Calculated properties

crystal	case	method	remark	result
perovskite-type SrTiO₃ in which barium replaces 4 of the strontium atoms in 8 formula units	one quasi-random cell, (001) film at -1% biaxial strain, space group P42mc, pseudocubic axes a ≤ b	r²SCAN+rVV10	this method missed its lab check; for one orientation of the dopants; the cell is polar, so this may be a frozen ferroelectric's response; r2SCAN+rVV10 missed a lab check of how strain shifts anatase's soft mode; omits the quantum motion that keeps real SrTiO3 non-polar	soft-mode frequency along a 74 cm-1; soft-mode frequency along b 74 cm-1; soft-mode frequency along c 165 cm-1; soft-mode share of the ionic permittivity along a 0.96; soft-mode share of the ionic permittivity along b 0.96; soft-mode share of the ionic permittivity along c 0.27
dissociation of COH* into OH* and C* on Ni-terminated δ-Ni₂Si(100) (lattice parameters b < a < c)	-	harmonic transition-state theory on rev-vdW-DF2	this method missed its lab check on barriers	log10 of the forward rate constant in s⁻¹ (200 °C) 1.5; log10 of the forward rate constant in s⁻¹ (300 °C) 3.4; log10 of the forward rate constant in s⁻¹ (400 °C) 4.8; log10 of the backward rate constant in s⁻¹ (300 °C, per site at unit coverages) 0.3